{"formula": "clean monoclinic HfO2(-111) surface", "case": "C atom (bonded to H and 2 C) of intact adsorbed hexafluoroacetylacetone (enol), surface coverage 0.76 nm⁻²", "xc": "r2SCAN ΔSCF on r2SCAN+rVV10 geometries", "remark": "its lab check passed, but had no case like this; at best metastable, as a reacted form is lower", "binding energy E_b of the carbon 1s level with respect to the vacuum level of the surface without adsorbates (calibrated to one measured line) [eV]": 289.71}
{"formula": "α-Al2O3", "sg": "R-3c", "case": "Rh on Al's site", "xc": "DFT-HSE06", "FWHM at 300 K of the luminescence from hole capture by a centre of charge -1 [eV]": 0.85}